First-principles data

LDA predicts that perovskite-type BaTiO3 containing 1 K on Ba sites and 1 Nb on Ti sites per 8 formula units (Cm (No. 8), single SQS cell at zero stress, a ≤ b ≤ c in the pseudocubic setting) (remark: the same calculation in PBEsol on the r2SCAN+rVV10 structure missed its lab check) has an optical relative permittivity parallel to a of 6.16, an optical dielectric constant along the b axis of 6.18 and an optical dielectric constant along the c axis of 6.18.